Computed values

NbWTiC3 (P3m1) was studied in optB88-vdW, where its computed Eg equals 0.00 eV.